{"formula": "orthorhombic PtCaO₃", "sg": "Cmcm, #63", "xc": "PBE0", "formation energy [eV/atom]": -1.65}
{"formula": "Sc4CoNi2", "sg": "I4/mmm", "xc": "revTPSS", "formation energy [eV/atom]": -0.33}